Calculated properties

Task: estimate the DFT (r2SCAN) result for LiSr$_{3}$MoO$_{6}$ (C2/c).
Answer: B$_{0}$ 103 GPa

Task: estimate the DFT (r2SCAN) result for Ge$_{2}$C (P$\bar{1}$).
Answer: atomic volume 19 Å³/atom

Q: What does hybrid DFT (HSE06) give for MgMo$_{2}$O$_{4}$ (Fd$\bar{3}$m)?
A: The calculated energy gap is 2.6 eV.

Q: What does hybrid DFT (HSE06) give for Ba$_{3}$CdZnSc$_{2}$As$_{2}$O$_{5}$ (I$\bar{4}$m2)?
A: The calculated smallest direct gap is 1.56 eV.